Simulation summary

We ran HISS + one-dimensional multiphonon theory with HSE06 coupling on S on O's site next to a vacancy of O in β-Ga2O3 in C2/m (on the O site with 3 Ga neighbours at a mean 1.91 Å and the O site with 3 Ga neighbours at a mean 1.91 Å, net spin 0 μB at charge +2 and 1 μB at charge +1, in a metastable form at charge +2) (remark: one charge is never the lowest (negative U); one vibration describes it poorly; from an extrapolated curve; near or past the s-wave limit, so it only shows fast capture; such values missed their lab check badly, and real capture can be far faster) and found that its electron-capture cross section of the +2 charge state at 300 K, direct multiphonon process is 3.8e-12 cm².